First-principles data

According to MACE-MPA-0 (machine-learned potential), LaVO3 (lanthanum vanadite) (R-3c) (shear strain of +4.5% between the [11-20] and [1-100] directions) (remark: doubtful: the cells may differ in a second way, such as a distortion that only some of them made, so their differences needn't come from the stated change) has an energy relative to the unstrained cell of 1.735 meV/atom and a shear stress of 2.380 GPa.
At the PET-OMAD-S (machine-learned potential) level, Ge11Si (Cm) (+1% biaxial strain in the (010) plane, other dimensions held) shows an energy relative to the unstrained cell of 2.237 meV/atom and a mean in-plane stress, positive in tension of 1.551 GPa.
At the MACE-MPA-0 (machine-learned potential) level, B2Ir3Nd (P6/mmm) (-1.2% strain applied along the [11-20] axis) shows an energy relative to the unstrained cell of 2.075 meV/atom and a uniaxial stress, positive in tension of -4.050 GPa.
According to SevenNet-l3i5 (machine-learned potential), GaN7Sc6 (Immm) ((001)-plane biaxial strain: +0.5%) has an energy relative to the unstrained cell of 0.735 meV/atom and a mean in-plane stress, positive in tension of 2.071 GPa.